Task: estimate the r2SCAN+rVV10 result for the reaction Zr-O + CH3OH → Zr-OCH3 + H-O of one molecule with one Zr-O bond in a-ZrO<sub>2</sub> (final state of the reaction at one typical site: 2.13 Å bond, attacked Zr with 6 O neighbors, leaving O with 3 Zr neighbors, angles to the bond 110° and 143°) (remark: a learned potential made the glass; other bonds change too; the molecule splits at another bond first; the attacked bond doesn't fully break).
Answer: internuclear distance r between the attacked zirconium and the leaving oxygen 2.25 Å, distance from the molecule-derived O to the attacked Zr site 2.04 Å, distance d(O–H) between the molecule's O and the H being transferred 3.15 Å and distance between the leaving O and the transferred H 1.01 Å